Calculated properties

Within HSE06, an Al DB with three N back bonds near the Si3N4/Al0.25Ga0.75N interfaces on the polar faces (0.7 Å into Al0.25Ga0.75N from its metal-face (0001) plane, which forms interface 1 with Si3N4) (remark: one site in one model; this method failed its lab check on Si and SiC) is found to have a position of the vertical 0 → +1 level above the top of the valence band of Al0.25Ga0.75N of 2.04 eV, a Franck-Condon relaxation energy in charge state +1 after the vertical transition from 0 of 1.16 eV and a mass-weighted distortion ΔQ (+1/0) of 3.2 amu^½ Å.